First-principles data

crystal; system; method; remark; result
hydroxylated monoclinic HfO2(001), with 7.6 bridging OH per nm²; "Cl atom (in CH3AlCl; bonded to Al, and to Hf of the surface; accepting an H bond from O) of the adsorbed product of the step O-H* + AlMe2Cl → O-AlMeCl* + CH4, coverage 0.95 per nm²"; PBEsol ΔSCF on r2SCAN+rVV10 geometries; "its lab check passed, but had no case like this; the product may have lower forms"; Cl 2p3/2 core ionization energy (relative to the vacuum level of the surface with no adsorbate, calibrated using one experimental peak) 203.66 eV
α-cristobalite SiO2(101) with 4.9 single silanols per nm²; "Cl atom (in a molecule with no bond to the surface; bonded to Hf; one of 2 alike) of intact adsorbed HfCp2Cl2, coverage 0.61 per nm²"; HSE06 ΔSCF on r2SCAN+rVV10 geometries; its lab check passed, but had no case like this; Cl 2p3/2 core ionization energy (relative to the vacuum level of the surface with no adsorbate, calibrated using one experimental peak) 204.25 eV
hexagonal La2O3 with a bare (0001) surface; Cl atom (bonded to 2 La of the surface) of reacted Si2Cl6 (split into Cl4Si2 (on La and O) and 2 × Cl (on La)), areal coverage of 0.83 per square nanometer; HSE06 ΔSCF on r2SCAN+rVV10 geometries; "its lab check passed, but had no case like this; other products may be lower; a little less sure, as it converged slowly"; Cl 2p3/2 core ionization energy (relative to the vacuum level of the surface with no adsorbate, calibrated using one experimental peak) 202.18 eV
bare W(110); "Cl atom (bonded to 3 W of the surface; one of 4 alike) of reacted SnCl4 (split into Sn (on W) and 4 × Cl (on W)), coverage 0.88 per nm²"; RPBE ΔSCF on r2SCAN+rVV10 geometries; "its lab check passed, but had no case like this; other products may be lower"; binding energy of the Cl 2p3/2 photoemission line (zero at the Fermi level, calibrated using one measured line) 199.61 eV
Ir(111)-(2×2) with 0.25 ML of O in fcc sites; Cl atom (bonded to 2 Ir of the surface) of reacted SiMe2Cl2 (split into C2H6ClSi (on Ir and O) and Cl (on Ir)), areal coverage of 0.98 per square nanometer; RPBE ΔSCF on r2SCAN+rVV10 geometries; "its lab check passed, but had no case like this; other products may be lower"; binding energy of the Cl 2p3/2 photoemission line (zero at the Fermi level, calibrated using one measured line) 198.24 eV
pristine Rh(111); "Cl atom (bonded to W, and to 2 Rh of the surface; Cl-W 2.89 Å, Cl-surface Rh 2.43 to 2.45 Å) of intact adsorbed WOCl4, areal coverage of 1.01 per square nanometer"; PBEsol ΔSCF on r2SCAN+rVV10 geometries; "its lab check passed, but had no case like this; partly dissociated, with a bond stretched by over 18%; at best metastable, as a reacted form is lower"; binding energy of the Cl 2p3/2 photoemission line (zero at the Fermi level, calibrated using one measured line) 198.49 eV
hydroxylated m-ZrO2(-111) slab with 4.5 bridge-bonded OH per nm² of surface; "Cl atom (in Cl4Ta; bonded to Ta; accepting an H bond from O) of the adsorbed product of the step O-H* + TaCl5 → O-TaCl4* + HCl, areal coverage of 0.75 per square nanometer"; HSE06 ΔSCF on r2SCAN+rVV10 geometries; "its lab check passed, but had no case like this; the product may have lower forms"; Cl 2p3/2 core ionization energy (relative to the vacuum level of the surface with no adsorbate, calibrated using one experimental peak) 203.59 eV
wurtzite ZnO(10-10) fluorinated to 11.9 F/nm²; Cl atom (bonded to 2 Zn of the surface) of reacted HCl (split into Cl (on Zn) and H (on O)), areal coverage of 0.75 per square nanometer; PBEsol ΔSCF on r2SCAN+rVV10 geometries; "its lab check passed, but had no case like this; the surface is metastable, as it has a lower form; other products may be lower"; Cl 2p3/2 core ionization energy (relative to the vacuum level of the surface with no adsorbate, calibrated using one experimental peak) 205.64 eV
pristine Al(111); Cl atom (bonded to Al of the surface) of the adsorbed product of the step AlCl3 → AlCl2* + Cl*, areal coverage of 0.91 per square nanometer; r2SCAN ΔSCF on r2SCAN+rVV10 geometries; "its lab check passed, but had no case like this; the product may have lower forms"; binding energy of the Cl 2p3/2 photoemission line (zero at the Fermi level, calibrated using one measured line) 198.05 eV